Sn6TeSe3S4 (P1) | r2SCAN (remark: doubtful: it includes the strain energy of another functional's geometry) | formation energy referenced to the C2/m phases of Sn3Te2S2 and Sn3Se2S2: 3.921 meV per atom